DFT results

[PBE0-D3(BJ)//ωB97X-D3(BJ)] gas-phase dissociation GaMe2(SiCl3) → GaMe(SiCl3) + CH3 (remark: not checked against measurements): bond dissociation energy at 0 K = 3.07 eV
[ωB97M-V//ωB97X-D3(BJ)] dissociation of gaseous BH(OH) into BH and OH (remark: not checked against measurements): bond dissociation energy at 0 K = 5.52 eV
[r²SCAN-D4//ωB97X-D3(BJ)] gas-phase dissociation allyl → CH2=C=CH2 + H, parent molecule: allyl radical (remark: not checked against measurements): bond dissociation energy at 0 K = 2.57 eV
[r²SCAN-D4//ωB97X-D3(BJ)] the gas-phase dissociation HfF4(NHMe2) → HfF4 + HNMe2 (remark: not checked against measurements): bond dissociation energy at 0 K = 1.19 eV
[PBE0-D3(BJ)//ωB97X-D3(BJ)] gas-phase dissociation Sn(nBu)Cl3 → Sn(nBu)Cl2 + Cl (remark: not checked against measurements): bond dissociation energy at 0 K = 3.72 eV
[PBE0-D3(BJ)//ωB97X-D3(BJ)] gas-phase bond fission of HfCl₄(C₂H₄) yielding HfCl₃(C₂H₄) + Cl (remark: not checked against measurements): bond dissociation energy at 0 K = 3.99 eV
[B2GP-PLYP-D3(BJ)//ωB97X-D3(BJ)] gas-phase bond fission of SiF₂ClI yielding SiF₂I + Cl (remark: not checked against measurements): bond dissociation energy at 0 K = 4.69 eV
[B2GP-PLYP-D3(BJ)//ωB97X-D3(BJ)] gas-phase dissociation GeMe3(OSiMe3) → GeMe3 + OSiMe3 (remark: not checked against measurements): bond dissociation energy at 0 K = 4.91 eV
[PBE0-D3(BJ)//ωB97X-D3(BJ)] gas-phase bond fission of TaF₅(C₂H₄) yielding TaF₄(C₂H₄) + F (remark: not checked against measurements): bond dissociation energy at 0 K = 5.42 eV
[PBE0-D3(BJ)//ωB97X-D3(BJ)] the gas-phase dissociation SnF(NH2) → Sn(NH2) + F (remark: not checked against measurements): bond dissociation energy at 0 K = 5.10 eV
[ωB97M-V//ωB97X-D3(BJ)] dissociation of gaseous Ir(CO)₄ into Ir(CO)₃ and CO (remark: not checked against measurements): bond dissociation energy at 0 K = 1.32 eV
[r²SCAN-D4//ωB97X-D3(BJ)] dissociation of gaseous Ge(OAc)₂ into Ge(OAc) and OAc (remark: not checked against measurements): bond dissociation energy at 0 K = 3.85 eV